DFT results

tungsten molybdenum chromium carbide WMo3CrC5 (Amm2, no. 38); DFT-PBEsol; density of electronic states g(E) within roughly 0.2 eV on either side of the Fermi level 0.231 states/eV per atom